{"formula": "TaNbMoP₃", "sg": "Cm", "case": "(010) slab, thickness t = 6.5 Å", "xc": "DFT-PBEsol", "computed band gap [eV]": 0.00}
{"formula": "Y₅NiPb₃", "sg": "P6₃/mcm", "xc": "r2SCAN+rVV10", "density of states within about 0.4 eV of the Fermi level [states/eV per atom]": 0.648}
{"formula": "Fe₃RhSb₈", "sg": "P2/m", "case": "neutral Fe vacancy (site 2 of 2), 24-atom simulation cell, with respect to the elemental phases", "xc": "PET-OMat-S (machine-learned potential)", "formation energy [eV]": 0.98}
{"formula": "Ti3AlCu12", "sg": "Fmm2", "xc": "PET-MAD-S 1.6 (machine-learned potential)", "bulk modulus [GPa]": 137}